formula; symmetry; system; method; result
cubic intermetallic Mo3Al; Pm-3n; -; DFT (r2SCAN); "mean Bader charge on molybdenum -0.40 e; mean Bader charge on aluminum 1.19 e"
Mo-doped t-ZrO2 (P42/nmc) with 6.25% of cation sites substituted and 3.12% of cation sites vacant for charge compensation; -; stress-free, one quasi-random Zr29Mo2O64 cell; r2SCAN+rVV10; "Bader charge of Mo (average) 2.83 e; Bader charge of Zr (average) 2.70 e; Bader charge of O (average) -1.31 e"
polar o-phase of HfO2 (space group Pca2_1) doped with Mo at 6.25% of cation sites and charge-balanced by vacancies on 3.12% of cation sites; -; stress-free, one quasi-random Hf29Mo2O64 cell; r2SCAN+rVV10; "Bader charge of Mo (average) 2.85 e; Bader charge of Hf (average) 2.73 e; Bader charge of O (average) -1.32 e"
polar o-phase of Hf0.5Zr0.5O2 (space group Pca2_1) doped with Mo at 12.5% of cation sites and charge-balanced by vacancies on 6.25% of cation sites; -; stress-free, one quasi-random Zr14Hf12Mo4O64 cell; r2SCAN+rVV10; "Bader charge of Mo (average) 2.88 e; Bader charge of Hf (average) 2.72 e; Bader charge of Zr (average) 2.69 e; Bader charge of O (average) -1.28 e"